Computed values

crystal & symmetry & system & theory & unit-cell edge length a [Å] & ⟨dNN⟩ (dopant site, 6-fold coordination) [Å] & change in average atomic volume [%] \\
\hline
cubic Mg₂CoO₄ & Fd3̄m & substitutional Li on the Mg site (LiMg), substitution level 1/8 & PBE & 8.386 & 2.127 & -0.773 \\